Simulation summary

Formula	System	Theory	Remark	Result
clean, distorted cubic TaN(100) surface	Cl atom (bonded to Ti, and to Ta of the surface; one of 4 alike) of intact adsorbed TiCl4, coverage 0.65 per nm²	PBEsol ΔSCF on r2SCAN+rVV10 geometries	its lab check passed, but had no case like this; the thin slab distorts; the surface is metastable, as it has a lower form; the slab is probably too thin, so it may be 0.4 eV off	Cl 2p3/2 binding energy (referenced to the Fermi level, calibrated to one measured line) 199.41 eV
OH/H-terminated Si(100)-(2×1) (one of each per dimer, all OH on the same side of the dimer row)	Cl atom (in Cl2Si; bonded to Si; one of 2 alike) of reacted SiCl2 (turned into Cl2HOSi (with OH from the slab, on Si)), coverage 0.85 per nm²	r2SCAN ΔSCF on r2SCAN+rVV10 geometries	its lab check passed, but had no case like this; the surface is metastable, as it has a lower form; other products may be lower	Cl 2p3/2 binding energy (referenced to the vacuum level of the adsorbate-free surface, calibrated to one measured line) 204.16 eV